Simulation summary

compound; space group; system; method; remark; result
GaAl2As3; C2221; -; r2SCAN; without LO-TO splitting; highest phonon wavenumber at q = 0 (without LO–TO splitting) 387 cm⁻¹
Cu3PdHf2; P4mm; -; HSE06; -; calculated energy gap 0.00 eV
Rb2Mg2AsBi; P4mm; -; PET-OMat-S (machine-learned potential); -; bulk modulus B_0 19 GPa
YNaAs2O7; C2; ε = +2% along [100], all other strain components zero; DSH; -; calculated lowest direct band-gap energy E_dir 8.153 eV